Calculated properties

| compound | space group | system | method | remark | result |
|---|---|---|---|---|---|
| gas-phase reaction P(NEt2)3 + H2O → P(NEt2)2(OH) + HNEt2 | - | - | transition-state theory on r2SCAN-D4//PBE0-D3(BJ) | not checked against measurements; the barrier from the reactants' complex may be much higher | log10 of the pseudo-first-order rate constant in s⁻¹ at 100 Pa of co-reactant and 200 °C -11.0; log10 of the pseudo-first-order rate constant in s⁻¹ at 100 Pa of co-reactant and 300 °C -8.7; log10 of the pseudo-first-order rate constant in s⁻¹ at 100 Pa of co-reactant and 400 °C -7.1 |
| the gas-phase reaction SiCl3(OiPr) → SiCl3 + OiPr | - | - | a collision-limit estimate on ωB97M-V//PBE0-D3(BJ) | not checked against measurements | log10 of the upper limit to the high-pressure-limit rate constant (s⁻¹) at 200 °C -35.4; log10 of the upper limit to the high-pressure-limit rate constant (s⁻¹) at 300 °C -25.7; log10 of the upper limit to the high-pressure-limit rate constant (s⁻¹) at 400 °C -18.9 |
| the gas-phase dissociative electron attachment e⁻ + EtCp → C5H4 (SMILES [C]1C=CC=C1) + C2H5⁻ | - | parent molecule: ethylcyclopentadienyl radical | PBE0-D3(BJ)//ωB97X-D3(BJ) | not checked against measurements | thermodynamic threshold energy at 0 K 4.73 eV |
| amorphous mixed oxide of indium, gallium and zinc in the atomic proportions 5:1:3 | - | O atom (neighbours Zn at 1.91 Å (which has 4 O), In at 2.07 Å (5 O), In at 2.18 Å (6 O); 2.35 Å from the defect) at an O vacancy holding one H (charge +1; as H on metal; the missing O was bonded to 2 In, 1 Ga and 1 Zn; nearest metals In at 2.0 Å, In at 2.2 Å, Zn at 2.5 Å, Ga at 2.8 Å and Zn at 3.6 Å) | r2SCAN | not checked against measurements; a learned potential made the glass; the structure isn't a minimum in HSE06; without the cell's charged background, about 0.2 eV higher per unit of positive charge; with the core hole its sign may differ | O 1s binding energy shift in the initial-state approximation, relative to the O mean in the pristine film -0.34 eV; initial-state O 1s core-level binding energy shift relative to the same atom in the defect-free structure 0.42 eV |
| Mg-substituted wurtzite Al$_{0.67}$Sc$_{0.33}$N, 6.25% on cation sites, with 2.08% of N sites vacant to compensate | - | unstressed, disorder represented by a single Al$_{29}$Sc$_{16}$Mg$_{3}$N$_{47}$ quasirandom cell | PBEsol | the same calculation in r2SCAN+rVV10 missed its lab check | high-frequency dielectric constant perpendicular to the c axis 5.54; high-frequency dielectric constant parallel to the c axis 5.93 |
| Zn_Ni in NiSi(111) (Ni/Si-terminated, site depth 1.7 Å) | - | cell edges b₀ < a₀ < c₀ | rev-vdW-DF2 | this method missed its lab check on pure metals; metastable, as the impurity lies lower away from the site | E$_{sub}$ (Zn from Zn(s), Ni to FM Ni(s)) 1.68 eV; energy change on moving the impurity to this site from an equivalent site 4.0 Å below the surface -0.34 eV |
| TiN(100) (clean surface) | - | reaction MoCl5 → MoCl5* (between the inhibitors) at a full inhibitor layer of aniline (bound by aniline → C6H6N* + ½ H2; 4.5 per nm²), 1.78 nm² slab cell, gas phase at 10 Pa | transition-state theory on rev-vdW-DF2//r2SCAN+rVV10 | not checked against measurements; from a constrained structure, not a true saddle; its electronic state is in doubt; the adsorbed precursor is ionized, so this holds only at about one per cell; the product can fall back, so it assumes a further step that takes 1 s; the top may be a constrained point on the way into the layer; with estimated vibrations | log10 of the net rate per site in s⁻¹ at 250 °C, ignoring competing reactions -7.7; log10 of the net rate per site in s⁻¹ at 400 °C, ignoring competing reactions -7.6; log10 of the net rate per site in s⁻¹ at 550 °C, ignoring competing reactions -9.0 |
| Mo$_{3}$Al$_{8}$ | C2/m, No. 12 | molybdenum-on-aluminum-site plus aluminum monovacancy pair, β = 101° | PBEsol + transition-state theory with r2SCAN vibrations | the same calculation in r2SCAN missed its lab check on diffusion in compounds; a lower path may exist | log10(D$_{defect}$,b / cm² s⁻¹) at 300 °C -17.1 |
| Na and Al co-doped wurtzite ZnO (4.17% and 4.17% of cation sites, respectively) | - | cell and ions relaxed to zero stress, one Zn$_{44}$Na$_{2}$Al$_{2}$O$_{48}$ SQS cell, single ferroelectric domain | PBEsol | the same calculation in r2SCAN+rVV10 missed its lab check | piezoelectric strain constant d$_{33}$ 11.8 pm/V; piezoelectric strain constant d$_{31}$ -5.9 pm/V; piezoelectric strain constant d$_{15}$ -13.2 pm/V; effective piezoelectric coefficient d33,f of a clamped film along c 5.89 pm/V |
| amorphous Si$_{3}$N$_{4}$ surface with 4.3 NH$_{2}$ nm⁻² and 4.3 NH nm⁻² | - | reaction C5H9O2* + H* → tBuCOOH at a full inhibitor layer of pivalic acid (bound by tBuCOOH + NH2* → C5H9O2* + NH3; 3.4 per nm²), cell footprint 1.16 nm² | ωB97M-V//r2SCAN+rVV10 | r2SCAN+rVV10 missed its lab check on layers' densities and losses; a higher saddle may lie on the way; its edge-sharing tetrahedra may be unusually reactive; one patch of a glass that a learned potential made; the slab has a lower form | activation energy 3.16 eV |
| c-boron nitride | - | Fe in an interstitial position (Fe$_\text{i}$) | DD-RSH-CAM | a lower state may be missing; this method missed its lab check | highest thermodynamically stable charge state 2 e; minimum stable charge q$_{min}$ -1 e |
| MoS$_{2}$ (monolayer) | - | one impact of a neutral 25 eV H atom, incident along the normal, on a line that passes 1.44 Å from S at the top and 1.89 Å from S at the top, slab at 0 K, at the moment of the greatest force on the projectile | r2SCAN | not checked against measurements; one trajectory, not a mean | potential energy with respect to the substrate at rest and the projectile at infinite separation 0.53 eV |
| stepped H-terminated 4H-SiC(0001) surface with bilayer-high steps | - | reaction SiHCl(g) + H* → SiH2Cl* (insertion in a surface bond) at a surface C atom at a step's edge, cell cross-section 2.62 nm² parallel to the surface | r2SCAN+rVV10 | - | transition-state interatomic distance of the Si–C bond made in the reaction 2.47 Å; transition-state interatomic distance of the Si–H bond made in the reaction 1.51 Å; TS bond length of the C–H bond that is cleaved 1.70 Å; lower bound on ν‡ (imaginary mode, absolute value) 1072 cm^-1 |
| NH$_{2}$-functionalized α-cristobalite SiO$_{2}$(101) (4.9 groups nm⁻²) | - | reaction NH2* + BuSH → SBu* + NH3 (BuSH = butanethiol), cell footprint 1.63 nm² | ωB97M-V//r2SCAN+rVV10 | r2SCAN+rVV10 missed its lab check on barriers; a higher saddle may lie on the way; the slab has a lower form; the surface is metastable, as it has a lower form | energy barrier with respect to the adsorbed state 1.11 eV; ΔE‡ relative to the separated reactants 0.43 eV |
| amorphous WO$_{3}$ with an OH density of 4.1 nm⁻², as a model of native W oxide | - | reaction O-H* + Mo(C6H6)2 → O-Mo(C6H6)(C6H6·H)*, 1.46 nm² slab cell, gas phase at 10 Pa | transition-state theory on rev-vdW-DF2//r2SCAN+rVV10 | this method missed its lab check on sticking probabilities; a lower path may exist; a spin crossing wasn't calculated; a structure isn't fully relaxed; an electron probably moves on adsorption; may be too low, as electrons probably enter the slab's coarsely sampled conduction band; one patch of a glass that a learned potential made; the adsorbed molecule is an ion; the path was followed in a higher electronic state; the product can fall back, so it assumes a further step that takes 1 s; with estimated vibrations | log10 of the net rate per site in s⁻¹ at 150 °C, ignoring competing reactions -4.4; log10 of the net rate per site in s⁻¹ at 250 °C, ignoring competing reactions -5.4; log10 of the net rate per site in s⁻¹ at 350 °C, ignoring competing reactions -6.6; log10 of the net rate per site in s⁻¹ at 450 °C, ignoring competing reactions -7.5 |
| gold dialuminide (AuAl$_{2}$) | Fm-3m, No. 225 | antisite Au on the Al sublattice (AuAl) | r2SCAN + dilute-defect thermodynamics | not checked against measurements | E$_{f}$^eff (300 °C, stoichiometric) 1.41 eV; apparent activation energy of defect formation at 300 °C for a 0.2 at.% Al excess 2.82 eV; apparent activation energy of defect formation at 300 °C for a 0.2 at.% Au excess 0.00 eV |